Computed values

With HSE06 ΔSCF on r2SCAN+rVV10 geometries, we obtain for a Ru atom (bonded to 10 C, and to Al of the surface) of intact adsorbed Ru(EtCp)2 on bare α-Al2O3(0001) (coverage 0.73 per nm²) (remark: its lab check passed, but had no case like this; its calibration, in a metal, may not carry over; less sure for a transition metal in a compound) a core-level Ru 3d5/2 binding energy (from the vacuum level of the adsorbate-free surface, calibrated to one measured line) of 286.15 eV.
With transition-state theory on HSE06-D3(BJ)//r2SCAN+rVV10, we obtain for the reaction Ru(tmm)(CO)3 → Ru(tmm)(CO)2* + CO (Ru(tmm)(CO)3 = tricarbonyl(trimethylenemethane)ruthenium) at a full inhibitor layer of tris(dimethylamino)(methyl)silane (bound by SiMe(NMe2)3 + H* → SiC5H15N2* + C2H7N; 1.4 per nm²), less one molecule per cell, on amorphous SiO<sub>2</sub> surface bearing 4.1 OH groups per nm² (1.45 nm² cell, gas at 10 Pa) (remark: not checked against measurements; an unconfirmed saddle; one patch of a glass that a learned potential made; the slab has a lower form; with estimated vibrations) a log10 of the net rate per site in s⁻¹, ignoring competing reactions (150 °C) of -14.6, a log10 of the net rate per site in s⁻¹, ignoring competing reactions (250 °C) of -12.2 and a log10 of the net rate per site in s⁻¹, ignoring competing reactions (350 °C) of -10.5.
With LAK on r2SCAN geometries, we obtain for GaN (P63mc) with S on 2.78% of the N sites (1.2×10²¹ cm⁻³) (periodic array of neutral dopants, at the undoped r2SCAN lattice, no spin-orbit coupling) (remark: the same calculation in HSE06 missed its lab check) a Fermi level above the valence band edge of 4.007 eV, a rise of the absorption edge of 1.492 eV, an optical effective mass of the electrons of 0.465 m_e and a unscreened plasma energy of 1.90 eV.
Calculations on the reaction SiBr2I* → SiBr2* + I* on Si-terminated Mo3Si(110) with rev-vdW-DF2 yield a Si-I distance in the transition state (breaking bond) of 3.26 Å, a magnitude of the transition state's imaginary frequency (rigid slab) of 62 cm-1, a net Bader charge on the adsorbate in the transition state of -0.49 e and a zero-point correction to the forward barrier of -0.01 eV.